DFT results

According to GW (G₀W₀@PBEsol), K₂TaNbO₆ (space group P4/mmm) has a calculated band-gap energy of 2.76 eV. Measurements on KTa0.5Nb0.5O3 (alloy) find a band gap of 3.6 eV.
At the HSE06@PBE level, wurtzite silicon carbide (+0.75% biaxial strain in the (0001) plane) shows a calculated band-gap energy of 3.28 eV. When unstrained SiC (2H, P63mc) is measured, the band gap is 3.2 eV.
According to GW (G₀W₀@PBEsol), SiZrO₄ (space group P4̄m2) (at 3 GPa) has a calculated band-gap energy of 3.68 eV. Experiment gives SiZrO4 (phase not stated) at ambient pressure a band gap of 6.5 eV.
At the LDA (VWN) level, rammelsbergite (nickel diarsenide) (space group Pnnm) (+2.4% biaxial strain in the (001) plane, other dimensions held) shows a calculated band-gap energy of 0.00 eV. When unstrained NiAs2 (β, rammelsbergite, marcasite type, Pnnm) is measured, the band gap is 0.05 eV (ceramic, thermal gap, approximate, from data at 400-500 K, resistivity vs temperature).
According to revTPSS, ordered NbAs₀.₂₅P₀.₇₅ (space group C2) has a calculated band-gap energy of 0.00 eV.
At the HSE06@PBE level, InAl₅Sb₆ (space group C222) (+2.4% uniaxial strain along [100]) shows a calculated band-gap energy of 1.58 eV.
At the DFT-PBE level, HfZrNi2Sn2 (space group R3m) (-1% uniaxial strain along [0001]) shows a calculated band-gap energy of 0.40 eV.
At the LDA (VWN) level, HfSnS₂Se₂ (space group P3m1) (-4.5% biaxial strain in the (0001) plane, other dimensions held) shows a calculated band-gap energy of 0.00 eV.
At the DFT (LDA) level, Ti₅Al₂C₃ MAX phase (-3% biaxial strain in the (0001) plane, other dimensions held) shows a calculated band-gap energy of 0.00 eV.
At the PBE0@PBE level, Cd5SnS2Se4 (space group P3m1) (on the lattice of Cd5ZnS2Se4) shows a calculated band-gap energy of 1.75 eV.
At the PBE0@PBE level, Pb₂ZrSnO₆ (space group P4/mmm) (at 16 GPa) shows a calculated band-gap energy of 4.26 eV.
At the DFT-PBEsol level, cubic SrTiO3 (space group Pm-3m) (started as Pm-3m) shows a calculated band-gap energy of 1.81 eV. Measurements on it find a band gap of 3.2 eV (bulk).
According to HSE06@PBE, Mg₅ZnO₆ (space group C2/m) has a calculated band-gap energy of 5.28 eV.
At the AM05 level, LiPdGa2 (space group Fm-3m) (+1.6% biaxial strain in the (001) plane) shows a calculated band-gap energy of 0.00 eV.
At the PW91 level, In₃AlN₂Sb₂ (space group Pmm2) (-1.6% uniaxial strain along [010]) shows a calculated band-gap energy of 0.00 eV.
According to PBEsol+D3(BJ), aluminum (space group Im3̄m) has a calculated band-gap energy of 0.00 eV. Experimentally, Al (phase not stated) has a band gap of 0 eV (a metal, no gap).